GFN1-xTB (tight binding) gives In2Al3NP4 [Cm, No. 8] (+2% biaxial strain in the (010) plane) an average volume per atom of 21.8 Å³ per atom.
PBEsol predicts that Zr2Si3C3Sn2 [P3m1, No. 156] has a near-Fermi-level density of states (DOS, window half-width ≈ 0.2 eV) of 0.531 states/eV per atom.
PBEsol predicts that AgBPb [P63/mmc, No. 194] has a near-Fermi-level density of states (DOS, window half-width ≈ 0.2 eV) of 0.222 states/eV per atom.
HSE06@PBE predicts that tetragonal LaOCl [P4/nmm] (+1.5% biaxial strain in the (001) plane) has a calculated lowest direct bandgap of 6.548 eV.
r²SCAN0 gives Ba2TiPbO6 [Fm-3m, No. 225] a calculated energy band gap of 3.62 eV.
PBE predicts that GeSi2O6 [C2] has an electron effective mass of 0.63 mₑ.
optB86b-vdW gives PbZn2 [P63/mmc] a ΔH_f of 0.08 eV atom⁻¹.
PBEsol predicts that C2Ge5Si5 [P3m1] has an average volume per atom of 17.8 Å³ per atom.
HSE06 gives SnSb2S2Te2 [R3m, No. 160] (remark: doubtful: the step to a band edge, which was taken from another method's bands, may not hold here) a calculated energy band gap of 0.30 eV.
PET-MAD-S 1.6+D3(BJ) (machine-learned potential) predicts that rock-salt SrTe [Fm-3m, No. 225] has a G_H of 23.05 GPa, a VRH Young's modulus of 57.14 GPa, an elastic modulus C11 of 87.72 GPa, an elastic modulus C12 of 10.99 GPa, an elastic modulus C44 of 16.17 GPa and a VRH Poisson's ratio of 0.240.
PBEsol predicts that LiLaBi2 [P4/nmm] (+1.5% uniaxial strain along [110]) (remark: doubtful) has a near-Fermi-level density of states (DOS, window half-width ≈ 0.2 eV) of 0.315 states/eV per atom and a strain-induced change in total energy of 0.733 meV per atom.
PET-MAD-S 1.6 (machine-learned potential) gives CdB2CGe [Ima2, No. 46] (at 9 GPa) an average volume per atom of 12.5 Å³ per atom.
PET-MAD-S 1.6 (machine-learned potential) gives C15 SrPd2 (on the lattice of SrRh2) (remark: without LO-TO splitting) a highest-frequency Γ mode without LO–TO splitting of 256 cm⁻¹.
PET-MAD-S 1.6 (machine-learned potential) gives SbTiNbO6 [P-1, No. 2] (-0.5% biaxial strain in the (001) plane) an average volume per atom of 12.2 Å³ per atom.
PBEsol gives TaV3O8 [Cmmm] (-1.6% biaxial strain in the (100) plane) a highest spin moment of any atom of 1.362 μB, a strain-induced change in total energy of 10.84 meV per atom and a mean biaxial stress (tension positive) of -10.68 GPa.
r2SCAN gives Pb8SnSiGe2 [I4/mmm, No. 139] a ΔH_f of 0.19 eV atom⁻¹.